Computed values

[r2SCAN+rVV10] MnNbBr6 (P-31m): calculated band gap = 0.32 eV
[PET-MAD-S 1.6 (machine-learned potential)] Al1 In1 O6 Zn3 (R3m, no. 160), under an applied pressure of 3 GPa: mean atomic volume = 11.7 Å3/atom